Computed values

Task: estimate the r2SCAN+rVV10 result for SiH2(NEt2)2 adsorbed on fluorinated bixbyite Y2O3(111), with 3.1 bridging F per nm² (coverage 0.52 per nm², intact).
Answer: shortest bond from adsorbate N to surface Y 2.66 Å, shortest bond from adsorbate H to surface Y 2.37 Å, shortest bond from adsorbate Si to surface O 1.73 Å, largest change in Si-N bond length on adsorption 0.128 Å, largest change in Si-H bond length on adsorption 0.083 Å and largest change in C-N bond length on adsorption 0.026 Å